InGa2N3 in P63mc
functional: PBE
lattice constant a: 3.336 Å
lattice constant c: 16.41 Å

TiMoN<sub>2</sub> (titanium molybdenum nitride) in P-6m2, No. 187, Sb<sub>Mo</sub> center, 25% Sb substitution
functional: PBEsol
lattice constant a: 2.892 Å
lattice constant c: 5.545 Å
mean distance from the doped site to its 6 nearest neighbours: 2.287 Å
change in volume per atom: 4.231 %

CGe4Si7 in Cm, Ga substituting for Ge (next to 2 Ge and 2 Si), 12.5% Ga
functional: r²SCAN
lattice constant a: 14.12 Å
lattice constant b: 3.710 Å
lattice constant c: 9.077 Å
mean distance from the doped site to its 4 nearest neighbours: 2.364 Å
change in volume per atom: -0.212 %

AlInNSb in P3m1, No. 156
functional: PBEsol
lattice constant a: 3.876 Å
lattice constant c: 6.567 Å

GeSi<sub>3</sub> in R3m, No. 160
functional: PBEsol
lattice constant a: 3.888 Å
lattice constant c: 76.14 Å

Ba<sub>2</sub>HfPbO<sub>6</sub> (barium hafnium lead oxide) in P4/mmm, No. 123, In<sub>Pb</sub> center, on 1 of 4 sublattice sites
functional: PBEsol
lattice constant a: 5.950 Å
lattice constant c: 4.213 Å
mean distance from the doped site to its 6 nearest neighbours: 2.136 Å
change in volume per atom: -0.285 %

In2PAs in R3m, Si substituting for In (next to 1 As and 3 P), 1 in 14
functional: PBE
lattice constant a: 4.270 Å
mean distance from the doped site to its 4 nearest neighbours: 2.369 Å

zinc blende tin monocarbide in F-43m, No. 216
functional: PBEsol
lattice constant a: 5.034 Å
density: 6.806 g/cm³
mean distance to the nearest neighbour: 2.180 Å
shortest distance between two atoms other than H: 2.180 Å

NiCuAl<sub>2</sub> intermetallic in P4/mmm, No. 123, Zn<sub>Cu</sub> center, on 1 of 8 sublattice sites
functional: PBE
lattice constant a: 2.934 Å
lattice constant c: 5.944 Å
mean distance from the doped site to its 14 nearest neighbours: 2.764 Å
change in volume per atom: 0.849 %

3C-SiC in F-43m, N substituting for C, 1 in 27
functional: r²SCAN
lattice constant a: 4.347 Å
mean distance from the doped site to its 4 nearest neighbours: 1.912 Å
change in volume per atom: -0.527 %

AlScInN<sub>3</sub> (aluminum scandium indium nitride) in Imm2, No. 44
functional: PBE
lattice constant a: 3.125 Å
lattice constant b: 4.516 Å
lattice constant c: 9.388 Å
density: 5.734 g/cm³
mean distance to the nearest neighbour: 2.141 Å
mean distance from Al to its 6 nearest neighbours: 2.154 Å

CuZn<sub>2</sub>AlSe<sub>4</sub> (copper zinc aluminum selenide) in I-42m, No. 121, Pb<sub>Al</sub> center, on 1 of 4 sublattice sites
functional: PBE
lattice constant a: 5.740 Å
lattice constant c: 11.49 Å
mean distance from the doped site to its 4 nearest neighbours: 2.789 Å
change in volume per atom: 3.104 %